{"formula": "Zn2Al7", "sg": "P-31m", "case": "(10-10) surface, 16.9 Å film", "xc": "DFT (LDA)", "remark": "doubtful", "average DOS within approximately ±0.2 eV of the Fermi level [states/eV per atom]": 0.379}
{"formula": "(100) La2Mg surface", "sg": "No. 63", "case": "3.8 Å thin film", "xc": "HSE12s", "remark": "doubtful", "average DOS within approximately ±0.2 eV of the Fermi level [states/eV per atom]": 1.194}
{"formula": "TiTaNi2Si2", "sg": "Amm2", "case": "(010) surface, 7.9 Å film", "xc": "DFT (LDA)", "average DOS within approximately ±0.2 eV of the Fermi level [states/eV per atom]": 0.797}
{"formula": "(100) AuCo2Hf2 surface", "sg": "No. 127", "case": "3.5 Å thin film", "xc": "DFT (LDA)", "average DOS within approximately ±0.2 eV of the Fermi level [states/eV per atom]": 1.055, "maximum spin magnetic moment on a single atom [μB]": 0.633}
{"formula": "(100) Au5Ni surface", "sg": "No. 12", "case": "4.4 Å thin film", "xc": "DFT (r2SCAN)", "remark": "doubtful: the cell's symmetry or starting geometry may have kept it from a lower structure", "average DOS within approximately ±0.2 eV of the Fermi level [states/eV per atom]": 0.722}
{"formula": "Mo2RuTi2", "sg": "No. 139", "xc": "rev-vdW-DF2", "average DOS within approximately ±0.2 eV of the Fermi level [states/eV per atom]": 0.495}
{"formula": "TaNi2Al3", "sg": "P4/mmm", "xc": "DFT (r2SCAN)", "average DOS within approximately ±0.2 eV of the Fermi level [states/eV per atom]": 0.378}
{"formula": "ScRuSi", "sg": "P-62m", "case": "(10-10) surface, 5.9 Å film", "xc": "hybrid DFT (HSE06)", "average DOS within approximately ±0.2 eV of the Fermi level [states/eV per atom]": 0.510}
{"formula": "(001) Ag2Pd3Pt surface", "sg": "No. 11", "case": "8.4 Å thin film", "xc": "vdW-DF-C09", "average DOS within approximately ±0.2 eV of the Fermi level [states/eV per atom]": 1.159}
{"formula": "(110) CoGaGe surface", "sg": "No. 216", "case": "7.9 Å thin film", "xc": "hybrid DFT (HSE06)", "average DOS within approximately ±0.2 eV of the Fermi level [states/eV per atom]": 0.452}
{"formula": "Ga2LaPdRh", "sg": "No. 129", "xc": "DFT (PBEsol)", "average DOS within approximately ±0.2 eV of the Fermi level [states/eV per atom]": 0.539, "shear modulus (VRH average) [GPa]": 31.79, "aggregate Young's modulus Y (VRH) [GPa]": 87.59, "c11 [GPa]": 161.0, "c12 [GPa]": 101.9, "c13 [GPa]": 97.23}
{"formula": "LaRuGe", "sg": "P4/nmm", "case": "(100) surface, 8.6 Å film", "xc": "hybrid DFT (HSE06)", "average DOS within approximately ±0.2 eV of the Fermi level [states/eV per atom]": 0.301}
{"formula": "(10-10) CuPbY surface", "sg": "No. 186", "case": "11.8 Å thin film", "xc": "r²SCAN+rVV10", "average DOS within approximately ±0.2 eV of the Fermi level [states/eV per atom]": 0.449}
{"formula": "CaCuLaNi", "sg": "No. 38", "xc": "rev-vdW-DF2", "average DOS within approximately ±0.2 eV of the Fermi level [states/eV per atom]": 0.771, "Fermi velocity averaged over the Fermi surface [10⁵ m/s]": 3.427}
{"formula": "(110) MoTa4W surface", "sg": "No. 123", "case": "6.8 Å thin film", "xc": "N12", "average DOS within approximately ±0.2 eV of the Fermi level [states/eV per atom]": 1.145}
{"formula": "(10-10) Al3IrPd2Y3 surface", "sg": "No. 189", "case": "18.1 Å thin film", "xc": "DFT (PBEsol)", "average DOS within approximately ±0.2 eV of the Fermi level [states/eV per atom]": 0.686}